Simulation summary

When W2TeSe2S (P3m1) is calculated with r2SCAN+rVV10, the bulk modulus B is 52 GPa.
We ran r2SCAN+rVV10 on C5H4BrClCuN (P21/c) and found that its bulk modulus B is 15 GPa.